* TiSi2(s) formation via TiCl4(g) + 8 SiH2I2(g) → TiSi2(s) + 4 SiI4(g) + 2 SiCl2(g) + 8 H2(g): rev-vdW-DF2 (remark: this method missed its lab check, putting depositions too far uphill) electronic reaction energy 2.34 eV, reaction free energy with each gas at 1 bar (200 °C) -0.08 eV, reaction free energy with each gas at 1 bar (300 °C) -0.52 eV, reaction free energy with each gas at 1 bar (400 °C) -0.97 eV
* the reaction Ru(dmpd)2(g) + 7/9 O3(g) → Ru(s) + 11/6 Hdmpd(g) + 7/6 CO2(g), Hdmpd: 2,4-dimethyl-1,3-pentadiene, dmpd: 2,4-dimethylpentadienyl: r²SCAN+rVV10//rev-vdW-DF2 (remark: this method missed its lab check, putting depositions too far uphill) electronic reaction energy -6.89 eV, reaction free energy with each gas at 1 bar (200 °C) -8.14 eV, reaction free energy with each gas at 1 bar (300 °C) -8.41 eV, reaction free energy with each gas at 1 bar (400 °C) -8.67 eV